Computed values

* fcc Cu Σ5 (310)[001] symmetric tilt GB with N on an interstitial site, 0 K tensile test normal to the grain boundary with no lateral cell relaxation, one N atom for every 0.20 nm² of boundary, 40-site bicrystal model measuring 3.6 Å in its narrowest direction with a boundary every 12 Å: DFT (r2SCAN) mean lateral stress at the peak normal stress (tension positive) 8.6 GPa, τ_b at peak σ_n 0.0 GPa
* a perfect crystal of fcc Ir, pulled normal to (112) at 0 K with the lateral lattice held and no shear, in its smallest cell, which allows no slip: DFT (r2SCAN) mean lateral stress at the peak normal stress (tension positive) 24.0 GPa
* Ga substituting for Ag at the Σ9 (221)[1-10] symmetric tilt grain boundary in fcc Ag, one Ga atom per 0.51 nm² of boundary, pulled along its normal at 0 K with the lateral lattice held, 80-site bicrystal 5.8 Å across at its narrowest with boundaries 14 Å apart: DFT (r2SCAN) (remark: a rearranged structure's, as it gave way in part first, so it may depend much on the loading steps) mean lateral stress at the peak normal stress (tension positive) 8.8 GPa, τ_b at peak σ_n 0.4 GPa